## rhodium silicide (RhSi) (space group Pnma, No. 62), S hopping between interstitial positions, on the way S takes a site of Si and pushes that atom out, at the highest saddle for diffusion in three dimensions, S next to 5 Rh and 3 Si
DFT (r2SCAN) results
net Bader charge of sulfur: -0.85 e
sulfur atomic volume V from Bader partitioning: 13.2 Å3

## zinc-blende ZnS (space group F-43m), S on Zn's site, charge 0, atom: S with 3 S at 2.23 to 2.57 Å, part of the defect
DFT (r2SCAN) results
ground-state Bader charge of S: 0.10 e
change in S Bader charge relative to the perfect crystal: 1.04 e

## clean anatase TiO<sub>2</sub>(101) surface, S atom (bonded to 2 H, and to Ti of the surface; donating 2 H bonds to O) of intact adsorbed H2S, coverage 0.86 per nm²
r²SCAN on r²SCAN+rVV10 geometries results
Bader charge on S in the ground state: -0.02 e
QTAIM charge of S in the presence of the core hole, including the hole's charge: -0.07 e
extra electrons in the adsorbate's Bader volumes with the core hole relative to the ground state (overestimate of charge transfer): 0.20

## ditantalum nitride (Ta<sub>2</sub>N) (space group P-31m, No. 162), S hopping between interstitial positions, at rest S takes a site of N and pushes that atom out, at the highest saddle for diffusion in three dimensions, S next to 6 Ta and 1 N, host N displaced off the lattice sites
DFT (r2SCAN) results
net Bader charge of sulfur: -1.43 e
sulfur atomic volume V from Bader partitioning: 15.0 Å3

## 2H-molybdenum(IV) sulfide (space group P6<sub>3</sub>/mmc, No. 194), P<sub>S</sub>-V<sub>Mo</sub> complex, 2H polytype, at the measured lattice, charge -3
DFT (r2SCAN) results
average partial charge from Bader analysis of 2 sulfur atoms 3.9 Å away from the defect center: -0.69 e
average partial charge from Bader analysis of 2 molybdenum atoms 4.1 Å away from the defect center: 1.29 e

## TiAlN<sub>2</sub> (space group I4<sub>1</sub>/amd, No. 141), S hopping between interstitial positions, at rest S takes a site of N and pushes that atom out, at the highest saddle for diffusion within the (001) plane, S next to 1 N and 1 Al, host N displaced off the lattice sites
DFT (r2SCAN) results
net Bader charge of sulfur: -0.79 e
sulfur atomic volume V from Bader partitioning: 14.1 Å3

## bare β-Ga2O3(010), S atom (in SH; bonded to H, and to 2 Ga of the surface) of reacted H2S (split into SH (on Ga) and H (on O)), coverage 0.73 per nm²
r²SCAN on r²SCAN+rVV10 geometries results
remark: the surface is metastable, as it has a lower form; other products may be lower
Bader charge on S in the ground state: -0.47 e
QTAIM charge of S in the presence of the core hole, including the hole's charge: -0.29 e
extra electrons in the adsorbate's Bader volumes with the core hole relative to the ground state (overestimate of charge transfer): 0.45

## Ni<sub>2</sub>Al<sub>3</sub> (space group P-3m1, No. 164), S<sub>i</sub> defect, most stable site, S takes a site of Ni and pushes that atom out, S next to 7 Al, host Ni displaced off the lattice sites
DFT (r2SCAN) results
net Bader charge of sulfur: -1.90 e
sulfur atomic volume V from Bader partitioning: 23.4 Å3